First-principles data

## Ba2MgIn2Sb4 in C2/m
r2SCAN+rVV10 results
R at λ = 450 nm: 45 %
R at λ = 550 nm: 44 %
R at λ = 633 nm: 38 %
R at λ = 650 nm: 37 %

## rhombohedral As$_3$Bi$_4$ in R$\bar{3}$m
r2SCAN+rVV10 results
R at λ = 450 nm: 86 %
R at λ = 550 nm: 86 %
R at λ = 633 nm: 86 %
R at λ = 650 nm: 86 %

## Ho2CdGe2 in P4/mbm
DFT-r2SCAN results
R at λ = 450 nm: 50 %
R at λ = 550 nm: 50 %
R at λ = 633 nm: 47 %
R at λ = 650 nm: 46 %

## EuLuPd2 in P4/mmm
DFT-r2SCAN results
R at λ = 450 nm: 42 %
R at λ = 550 nm: 60 %
R at λ = 633 nm: 61 %
R at λ = 650 nm: 61 %

## hexagonal N$_2$SbSnTi$_4$ in P$\bar{6}$m2
DFT-r2SCAN results
R at λ = 450 nm: 51 %
R at λ = 550 nm: 50 %
R at λ = 633 nm: 54 %
R at λ = 650 nm: 54 %

## Ni4GaGe in Pmc21
DFT-r2SCAN results
R at λ = 450 nm: 45 %
R at λ = 550 nm: 54 %
R at λ = 633 nm: 59 %
R at λ = 650 nm: 60 %

## Y8P3Te4S in R-3m
r2SCAN+rVV10 results
R at λ = 450 nm: 26 %
R at λ = 550 nm: 27 %
R at λ = 633 nm: 31 %
R at λ = 650 nm: 30 %

## orthorhombic Ca$_3$Pd$_2$Sb$_3$ in Cmcm
DFT-r2SCAN results
R at λ = 450 nm: 43 %
R at λ = 550 nm: 44 %
R at λ = 633 nm: 42 %
R at λ = 650 nm: 43 %

## Nb5RuPt4 in P4/mmm
DFT-r2SCAN results
R at λ = 450 nm: 56 %
R at λ = 550 nm: 63 %
R at λ = 633 nm: 64 %
R at λ = 650 nm: 64 %

## rhombohedral NbSn$_2$Ta$_4$ in R$\bar{3}$m
DFT-r2SCAN results
R at λ = 450 nm: 50 %
R at λ = 550 nm: 49 %
R at λ = 633 nm: 53 %
R at λ = 650 nm: 54 %

## CsCl-type LaCd in Pm-3m
DFT-r2SCAN results
R at λ = 450 nm: 52 %
R at λ = 550 nm: 61 %
R at λ = 633 nm: 57 %
R at λ = 650 nm: 57 %

## tetragonal CrMoTa$_6$ in I4/mmm
DFT-r2SCAN results
R at λ = 450 nm: 51 %
R at λ = 550 nm: 49 %
R at λ = 633 nm: 53 %
R at λ = 650 nm: 54 %